First-principles data

r2SCAN gives In4AsSe3 in I4/mmm a resistivity at 300 K of a square wire 8 nm wide in r2SCAN, with any correction for spin-orbit coupling of 35.8 μΩ cm, a Drude lifetime of the electrons at 300 K of 4.96 fs, a phonon-limited resistivity at 77 K by Ziman's formula in r2SCAN, with any correction for spin-orbit coupling of 5.17 μΩ cm, a plasma energy in r2SCAN of 6.20 eV, a rise of the phonon-limited resistivity with temperature at 300 K in r2SCAN, with any correction for spin-orbit coupling of 0.345 % per K and a ratio of the highest to the lowest resistivity by direction in r2SCAN, with any correction for spin-orbit coupling of 1.15.